First-principles data

We ran r2SCAN on the 11 O atoms (those within 4 Å of the defect) at an O vacancy (charge 0; the missing O was bonded to 1 In and 2 Ga; nearest metals Ga at 1.6 Å, In at 1.7 Å, Ga at 2.5 Å, Zn at 3.0 Å and Ga at 3.5 Å) in a-InGaZnO₄ at a low density of 5.53 g/cm³ (remark: not checked against measurements; a learned potential made the glass) and found that its mean O 1s binding energy shift in the initial-state approximation, relative to the same atoms without the defect is -0.03 eV.